rev-vdW-DF2//r2SCAN+rVV10 gives TaF5 adsorbed on silicon (100)-(2×1) with one OH and one H on every dimer, the OH groups lined up on the same side of the row (undissociated, 0.85 molecules/nm²) (remark: not checked against measurements; counts from the monomer, though the vapour can be largely dimers) an E_slab+ads − E_slab − E_ads,free of -1.34 eV.
RPBE-D3//r2SCAN+rVV10 predicts that atomic F adsorbed on chlorinated monoclinic HfO2(-111), with 2.3 terminal Cl and 6.9 bridging Cl per nm² (adsorbate loading of 0.76 per nm²) (remark: not checked against measurements) has an E_slab+ads − E_slab − E_ads,free of -2.90 eV and an E(adsorbate/surface) − E(surface) − ½E(F2) of -1.92 eV.
RPBE//rev-vdW-DF2 predicts that an Al(C2H5)3 adsorbate on γ-phase TiAl(110) with Al termination (remark: the same calculation in rev-vdW-DF2 missed its lab check; some starts fell apart, so it may be short-lived) has a chemisorption or physisorption energy (negative if bound) of 0.12 eV and a formation energy relative to Al(s), CH4(g) and H2(g) of 5.08 eV.
RPBE-D3//r2SCAN+rVV10 gives Hf(NMe2)4 adsorbed on 4H-SiC(0001), with one OH on each top Si atom (undissociated, 1.02 molecules/nm²) (remark: not checked against measurements; an idealized termination; at best metastable, as a reacted form is lower in r2SCAN+rVV10) an E_slab+ads − E_slab − E_ads,free of -0.69 eV.
r2SCAN+rVV10 gives O3 on the 0.25 ML fcc-O (2×2) precovered Ir(111) surface (undissociated, 0.98 molecules/nm²) (remark: not checked against measurements; at best metastable, as a reacted form is lower in r2SCAN+rVV10) an E_slab+ads − E_slab − E_ads,free of -2.77 eV.
rev-vdW-DF2 predicts that SiHCl3 adsorbed on the Si-precovered (2.6 nm⁻²), Ni/Si-terminated (111) surface of NiSi (1.16 nm² surface supercell) (remark: this method missed its lab check on clean surfaces) has a chemisorption or physisorption energy (negative if bound) of -0.40 eV and a change in adsorption energy relative to the clean surface (positive = weaker binding) of 0.00 eV.
rev-vdW-DF2//r2SCAN+rVV10 predicts that C2H6 on the hydroxylated (111) surface of cubic bixbyite Y2O3, 3.1 bridging OH nm⁻² (undissociated, 0.52 molecules/nm²) (remark: not checked against measurements) has an E_slab+ads − E_slab − E_ads,free of -0.32 eV.
optB88-vdW//rev-vdW-DF2 gives HCOOH* on Br-precovered Mo(110), 5.3 Br nm⁻² (1.12 nm² surface supercell) (remark: the same calculation in rev-vdW-DF2 missed its lab check on clean surfaces; the layer rearranges into a higher form than its reference, and a lower one may exist) a chemisorption or physisorption energy (negative if bound) of -1.04 eV and a change in adsorption energy relative to the clean surface (positive = weaker binding) of 0.68 eV.
ωB97M-V//r2SCAN+rVV10 predicts that O2 on hydroxylated β-Ga2O3(010) with 5.8 μ1-OH and 5.8 bridging OH per nm² (undissociated, 0.73 molecules/nm²) (remark: not checked against measurements) has an E_slab+ads − E_slab − E_ads,free of -0.19 eV.
vdW-DF2 gives CoCp2 adsorbed on Ru(0001), with a quarter layer of O in hcp hollows (2×2) (coverage 0.99 per nm², intact) (remark: not checked against measurements) an E_slab+ads − E_slab − E_ads,free of -1.16 eV.
r2SCAN+rVV10//rev-vdW-DF2 gives Rh(111) with adsorbed NO (remark: the same calculation in rev-vdW-DF2 missed its lab check; the slab's lower magnetic state isn't used) a chemisorption or physisorption energy (negative if bound) of -2.76 eV and a formation energy relative to NH3(g), H2O(g) and H2(g) of 1.70 eV.
r2SCAN+rVV10 predicts that atomic F adsorbed on GaN(10-10), with one F on each top Ga and one H on each top N (coverage 1.01 per nm²) (remark: not checked against measurements; the program warned about an electronic state; a self-trapped state could be lower; the gap nearly closes, so it's sensitive to the cell and method) has an E_slab+ads − E_slab − E_ads,free of -1.58 eV and an E(adsorbate/surface) − E(surface) − ½E(F2) of -0.72 eV.
RPBE-D3//r2SCAN+rVV10 gives atomic Cl adsorbed on bare anatase TiO2(101) (adsorbate loading of 0.86 per nm²) (remark: not checked against measurements) an E_slab+ads − E_slab − E_ads,free of -0.54 eV and an E(adsorbate/surface) − E(surface) − ½E(Cl2) of 0.76 eV.
RPBE gives HF adsorbed at the bare TiN(111) surface terminated by Ti atoms (undissociated, 1.08 molecules/nm²) (remark: the same calculation in r2SCAN+rVV10 missed its lab check; the slab's magnetism is unchecked; at best metastable, as a reacted form is lower in r2SCAN+rVV10) an E_slab+ads − E_slab − E_ads,free of -0.23 eV.
RPBE predicts that H2S on unpassivated, bare Pt(111) (undissociated, 0.94 molecules/nm²) (remark: the same calculation in r2SCAN+rVV10 missed its lab check) has an E_slab+ads − E_slab − E_ads,free of -0.50 eV.
HSE06-D3//r2SCAN+rVV10 gives BuSH adsorbed on amorphous SiO2 with 4.1 F per nm² (coverage 0.69 per nm², intact) (remark: not checked against measurements; one small patch, and a learned potential made the glass; the surface is metastable, as it has a lower form) an E_slab+ads − E_slab − E_ads,free of -0.73 eV.